Simulation summary

We ran r²SCAN on YScSi3Ge3 (C2/m, No. 12) and found that its mean nearest-neighbour (NN) distance of yttrium for a coordination number of 10 is 2.951 Å and its mean nearest-neighbour (NN) distance of scandium for a coordination number of 10 is 2.936 Å.